Calculated properties

aqueous [Ta(C7H4O3)(OH)3(H2O)] (distorted octahedral, singlet, ligand bound by 1 carboxyl O and 1 phenolic O; ligand, in any protonation state: salicylate) was studied in B3LYP-D4/C-PCM with no outer waters, where its computed Ta–O(phenol) bond length equals 1.988 Å, its length of the bond between Ta and the carboxyl O of the ligand equals 2.041 Å, its min. bond length (Ta-OH) equals 1.917 Å, its longest Ta–OH bond equals 1.926 Å and its bond length R(Ta–OH₂) equals 2.294 Å.